Compound	Symmetry	Case	Functional	Remark	Result
Ti5Ge3	P63/mcm	geometry optimized at the r²SCAN level	LAK	-	ballistic conductance per area (across the (0001) plane) 0.376 ×10¹⁵ S/m²; ballistic conductance per area (across the (10-10) plane) 0.259 ×10¹⁵ S/m²; ballistic conductance per area (across the (11-20) plane) 0.259 ×10¹⁵ S/m²; ballistic conductance per area (across the (10-11) plane) 0.352 ×10¹⁵ S/m²
B-ditantalum pentoxide	C2/c	Er incorporated on the Ta sublattice	r2SCAN	-	distance from the Er atom to its nearest neighbour, O (charge 0) 2.06 Å; displacement of the Er atom from the lattice site (charge 0) 0.32 Å; distance from the Er atom to its nearest neighbour, O (charge -1) 2.10 Å; displacement of the Er atom from the lattice site (charge -1) 0.13 Å
reaction CH2NC(CH3)NC* + O* → CHNC(CH3)NC* + OH* on the Ir(111) surface	-	-	rev-vdW-DF2	not checked against measurements	reaction energy (each species adsorbed separately) 0.10 eV
tungsten silicide (WSi2)	I4/mmm	Ti diffusion via vacancies, replacing tungsten, paired with a vacancy on the W sublattice, rich limits from elemental solids or vacancy formation energy falling to zero, secondary compounds ignored	optB86b-vdW on r²SCAN geometries	the same calculation in r2SCAN missed its lab check; may not be converged with the cell's size; an upper bound; diffusion in real samples may be far faster	activation energy of diffusion with equilibrium vacancies (W-rich) 9.33 eV; activation energy of diffusion with equilibrium vacancies (Si-rich) 8.40 eV